Q: What does optB88-vdW//r²SCAN+rVV10 give for the reaction [CH3S]* + MoCl5 → Cl* + [CH3S]MoCl4 at a full inhibitor layer of methanethiol (bound by MeSH + OH* → CH3S* + H2O; 4.5 per nm²), less one molecule per cell, on amorphous Al2O3 with 7.2 OH per nm² (1.11 nm² cell) (remark: not checked against measurements; one patch of a glass that a learned potential made; the slab has a lower form)?
A: The ΔE_rxn (separated reactants → adsorbed products) is -1.81 eV and the reaction energy from the separated reactants to the separated products is -0.86 eV.

Task: estimate the transition-state theory on r²SCAN+rVV10 result for the reaction OH* + EtOH → OEt* + H2O (EtOH = ethanol) on amorphous SiO2 with 4.1×10¹⁴ OH/cm² (surface cell area 1.45 nm², p = 10 Pa) (remark: this method missed its lab check on sticking probabilities; a higher saddle may lie on the way; one patch of a glass that a learned potential made; the saddle covers only part of the step; the slab has a lower form).
Answer: Arrhenius activation energy at 250 °C, relative to the adsorbed state 1.16 eV, lg(A/s⁻¹) for the forward reaction of the adsorbed reactant, T = 250 °C 11.5, log10(k/s⁻¹) from the adsorbed state at 250 °C 0.3, log10 of the reverse rate constant in s⁻¹ at 250 °C 6.1 and log10 of the reaction probability at 250 °C -8.1

Task: estimate the HSE06 ΔSCF on r²SCAN geometries result for a Ga atom (with a share of the trapped electrons; neighbours O at 1.85, 1.92 and 1.93 Å; nearest metal Ga at 2.42 Å; 3.63 Å from the defect) at interstitial H (charge -1; as a hydroxyl; nearest metals Zn at 2.5 Å, Ga at 2.7 Å, In at 2.9 Å, Ga at 3.3 Å and Ga at 3.6 Å) in amorphous InGaZnO4 of low density (5.24 g/cm³) (remark: not checked against measurements; a learned potential made the glass; metals trap two of the electrons, and in HSE06 such forms are almost never as stable as charge +1; includes a lasting rearrangement of the glass; without the cell's charged background, about 0.2 eV higher per unit of positive charge).
Answer: Ga 2p core-level binding energy shift relative to the Ga average in the defect-free film -0.23 eV

Task: estimate the DFT-PBEsol result for iodine [Immm] (structure optimized with r2SCAN, axes chosen so that c > b > a) (remark: without dispersion, so weakly bound layers or chains may lie too far apart; the lattice has imaginary phonons at 295 K in one or more functionals).
Answer: resistivity–mean free path product for transport along a, constant-λ approximation 7.56 ×10⁻¹⁶ Ω m², resistivity–mean free path product for transport along b, constant-λ approximation 19.2 ×10⁻¹⁶ Ω m², ρλ along the c axis at constant λ 1980 ×10⁻¹⁶ Ω m² and resistivity-mean free path product ρλ in the constant-λ approximation (from the orientationally averaged conductivity) 16.2 ×10⁻¹⁶ Ω m²

Task: estimate the LAK on r²SCAN geometries result for an O atom (bonded to 3 In; 3.14 Å from the defect) at an O vacancy holding two H (charge +2; as one H on metal and a hydroxyl; the missing O was bonded to 3 In and 1 Ga; nearest metals In at 2.2 Å, In at 2.2 Å, In at 2.3 Å, Ga at 2.4 Å and In at 3.1 Å) in amorphous indium gallium zinc oxide with an atomic ratio of In:Ga:Zn = 4:1:1 (remark: such values missed their lab check; a learned potential made the glass).
Answer: ¹⁷O NMR quadrupolar coupling parameter C_Q 5.02 MHz

Task: estimate the r²SCAN+rVV10 result for the reaction Cl* + H* → HCl(g) (recombinative desorption) at the two atoms of one dimer (Si-Cl and Si-H) on otherwise hydrogen-terminated Si(001) 2x1 surface (2.36 nm² surface cell) (remark: this method missed its lab check on barriers; no saddle was found).
Answer: E_act 3.07 eV

Task: estimate the r²SCAN molecular dynamics result for the recoil ejection of Cl from the surface of initially adsorbate-free TiN(100) slab with Cl added at an areal density of 11.2 nm⁻² (single trajectory, topmost Cl bonded to 1 surface Ti atom and given 3.312 eV of kinetic energy along the outward normal, 0.71 nm² supercell, T = 0 K) (remark: the fragment may still share charge with the slab where its flight was stopped).
Answer: height of the Cl atom above its initial position at 14.25 fs 0.57 angstrom, height of the Cl atom above its initial position at 27.6 fs 1.01 angstrom, height of the Cl atom above its initial position at 47.24 fs 1.51 angstrom and height of the Cl atom above its initial position at 72.51 fs 2.03 angstrom

Q: What does r²SCAN+rVV10 give for w-GaN:B with B at 12.5% of cation sites (fully relaxed, single Ga42B6N48 SQS) (remark: not checked against measurements)?
A: The piezoelectrically stiffened longitudinal sound velocity along the c axis is 8.29 km s⁻¹.

Task: estimate the r²SCAN on r²SCAN+rVV10 geometries result for hexagonal MoSe2 (2H, P63/mmc) with 12.5% V occupancy of the Mo site (2.0×10²¹ V atoms/cm³) (neutral dopants periodically arranged in the layered bulk, cell fixed to the undoped r2SCAN+rVV10 one, spin-orbit interaction omitted) (remark: not checked against measurements; one dopant per cell can't show mixed charge states).
Answer: free-hole density normalized to the dopant density (p/N_dop) 1

Q: What does rev-vdW-DF2 give for out-diffusion of hydrogen at the (0001) face of ruthenium (hydrogen overlayer of 10.5 atoms/nm² (6 per cell), most loosely bound atom migrating from its most stable interstitial site in the top 2.15 Å to its most stable adsorption site, others left adsorbed) (remark: not checked against measurements; rough, as the saddle is mainly a motion of other atoms; the saddle leads to a state with another adatom moved)?
A: The ZPE(TS) − ZPE(IS) is -0.04 eV and the prefactor of the rate constant at 300 °C is 9.9e+12 s⁻¹.

Q: What does harmonic transition-state theory on rev-vdW-DF2 give for the elementary step HI* + O* → OH* + I* on CoSi(100) with mixed Co/Si termination (remark: this method missed its lab check on barriers)?
A: The log10 k_fwd (s⁻¹ per site, unit coverages) at 200 °C is 10.3, the log10 k_fwd (s⁻¹ per site, unit coverages) at 300 °C is 10.7, the log10 k_fwd (s⁻¹ per site, unit coverages) at 400 °C is 11.0 and the log10(k_rev/s⁻¹) at 300 °C, per site at unit coverages is 1.2.

Task: estimate the LAK on r²SCAN geometries result for a Zn atom (neighbours O at 1.93, 1.96, 1.99 and 2.08 Å; nearest metal Ga at 2.87 Å; 2.43 Å from the defect) at interstitial H (charge +1; as a hydroxyl; nearest metals Zn at 2.4 Å, In at 2.6 Å, In at 2.7 Å, Zn at 2.8 Å and Ga at 2.9 Å) in amorphous indium gallium zinc oxide with an atomic ratio of In:Ga:Zn = 2:2:1 (remark: such values missed their lab check; a learned potential made the glass).
Answer: ⁶⁷Zn NQCC (C_Q) 19.6 MHz and quadrupolar asymmetry parameter ηQ 0.64